Computed values

Formula; Space group; Functional; Calculated smallest direct gap [eV]
SrAl2PbO6; Imm2; HSEsol; 1.289
tetragonal NbK₃O₈; I-42m; DFT-PBEsol; 2.724